DFT (r2SCAN) predicts that Zn2Ge3O8 in P4332, cubic has a B0 of 163 GPa.